Calculated properties

According to DFT (PBEsol), a neutral O vacancy defect (site 4 of 5) in Sr2LaMn2O7 (No. 107) (supercell size: 48 atoms, reference: pure elements) has a defect formation enthalpy ΔHf of 3.82 eV.
According to hybrid DFT (HSE06), WCr5 (1 1 0) (No. 12) (11.0 Å thick film) has an electron work function of 4.10 eV.
At the PBEsol+DMFT level, NbRu2Al (No. 225) shows a largest persistent d-electron local moment in the paramagnet of 0.087 μB and a highest instantaneous on-site magnetic moment of the d electrons of 1.649 μB.
At the MACE-MPA-0 (machine-learned potential) level, Ni2AuGa (No. 51) shows an arithmetic mean of the Voigt and Reuss shear moduli of 40.32 GPa, an E_Hill of 111.0 GPa, an isotropic Poisson ratio (VRH) of 0.377, a longitudinal wave velocity of the polycrystalline aggregate of 4.126 km s⁻¹, a transverse wave speed cT in a polycrystalline solid of 1.835 km s⁻¹ and a Debye characteristic temperature from elastic data of 260.1 K.
At the DFT (r2SCAN) level, a neutral Sb antisite on the As site (site 2 of 2) in In6P2As3Sb (No. 115) (supercell size: 24 atoms, reference: pure elements) shows a defect formation enthalpy ΔHf of 0.52 eV.
At the hybrid DFT (HSE06) level, Fe3Pt2Ni (1 0 0) (No. 12) (12.8 Å thick film) shows a magnetization M of 1.88 μ_B/atom.
According to hybrid DFT (HSE06), TiBi2 (1 0 1) (No. 140) (11.2 Å thick film) has an electron work function of 4.05 eV.
At the PBEsol+SOC level, the (001) surface of FeCo4Ni8 (C2/m) (10.1 Å film) shows a magnetization M of 1.15 μ_B/atom.